Calculated properties

DFT-HSE06 gives tin replacing indium paired with a vacant zinc site in IGZO (P2/m) (Ga and Zn ordered in rows, charge 0, spin 1/2, on the In site with 6 O at a mean 2.19 Å, about C1 symmetry, nucleus: Ga with 4 O at 1.82 to 1.89 Å, 2.41 Å from the atom with the most spin) (remark: this charge is never the stable one; the isotropic part lacks core polarization) an isotropic ⁶⁹Ga hyperfine coupling a of -54.0 MHz and an axial ⁶⁹Ga hyperfine coupling b (A∥ = a + 2b) of 1.05 MHz. PBEsol on HSE06 geometries gives iron replacing gallium in beta-gallium(III) oxide (charge 0, spin 5/2, on the Ga site with 6 O at a mean 2.00 Å, about Cs symmetry, nucleus: Ga with 4 O at 1.83 to 1.86 Å, 3.34 Å from the atom with the most spin, mean of 2 alike) (remark: the isotropic part lacks core polarization) an isotropic ⁶⁹Ga hyperfine coupling a of 7.32 MHz and an axial ⁶⁹Ga hyperfine coupling b (A∥ = a + 2b) of 0.84 MHz. DFT-HSE06 gives Ga on Si's site next to Ga on Si's site in diamond cubic Si (Fd-3m) (charge -1, spin 1/2, about D3d symmetry, nucleus: Ga with 3 Si at 2.38 Å and 1 Ga at 2.59 Å, part of the defect and with the most spin, mean of 2 alike) (remark: the isotropic part lacks core polarization) an isotropic ⁶⁹Ga hyperfine coupling a of 46.4 MHz and an axial ⁶⁹Ga hyperfine coupling b (A∥ = a + 2b) of 80.4 MHz. PBEsol on HSE06 geometries gives antisite gallium on the nitrogen sublattice in alpha-gallium nitride (charge +3, spin 1/2, about Cs symmetry, nucleus: Ga with 3 N at 1.85 to 1.99 Å and 1 Ga at 2.39 Å, 2.39 Å from the atom with the most spin, mean of 2 alike) (remark: this charge is never the stable one; the isotropic part lacks core polarization) an isotropic ⁶⁹Ga hyperfine coupling a of 56.9 MHz and an axial ⁶⁹Ga hyperfine coupling b (A∥ = a + 2b) of 17.3 MHz. DD-PBE0 on HSE06 geometries predicts that a vacant arsenic site paired with an interstitial hydrogen atom in cubic gallium arsenide (charge -1, spin 1/2, about C1 symmetry, nucleus: Ga with 3 As at 2.49 to 2.67 Å, 1 Ga at 2.73 Å and 1 H at 2.77 Å, 3.62 Å from the atom with the most spin) (remark: this charge is never the stable one; rough, as it's sensitive to the k-mesh; the isotropic part lacks core polarization) has an isotropic ⁶⁹Ga hyperfine coupling a of 352 MHz and an axial ⁶⁹Ga hyperfine coupling b (A∥ = a + 2b) of 5.05 MHz. DD-PBE0 on HSE06 geometries gives carbon replacing oxygen paired with gallium replacing silicon in alpha-quartz silica (charge -1, spin 1, about C1 symmetry, nucleus: Ga with 3 O at 1.81 to 1.82 Å and 1 C at 1.89 Å, part of the defect, 1.89 Å from the atom with the most spin) (remark: the isotropic part lacks core polarization) an isotropic ⁶⁹Ga hyperfine coupling a of -102 MHz and an axial ⁶⁹Ga hyperfine coupling b (A∥ = a + 2b) of -5.01 MHz. PBEsol on HSE06 geometries gives a gallium–phosphorus divacancy in zinc blende gallium phosphide (F-43m) (charge -3, spin 1/2, about Cs symmetry, nucleus: Ga with 3 P at 2.39 to 2.41 Å, with the most spin) (remark: the isotropic part lacks core polarization) an isotropic ⁶⁹Ga hyperfine coupling a of 2005 MHz and an axial ⁶⁹Ga hyperfine coupling b (A∥ = a + 2b) of 59.3 MHz. DD-PBE0 on HSE06 geometries predicts that gallium replacing hafnium in ordered Hf0.5Zr0.5O2 (Pc) (polar orthorhombic phase, Hf and Zr in alternate (001) planes, charge 0, spin 1/2, about C1 symmetry, nucleus: Ga with 6 O at 1.98 to 2.05 Å, part of the defect, 2.03 Å from the atom with the most spin) (remark: a lower, rearranged state exists; the isotropic part lacks core polarization) has an isotropic ⁶⁹Ga hyperfine coupling a of -76.6 MHz and an axial ⁶⁹Ga hyperfine coupling b (A∥ = a + 2b) of 0.81 MHz.